First-principles data

barium arsenate (Ba3(AsO4)2) [R-3m] by r2SCAN meta-GGA -> hole effective mass m_h* in the (001) plane 6.7 m0, m_h* along c 2.1 m0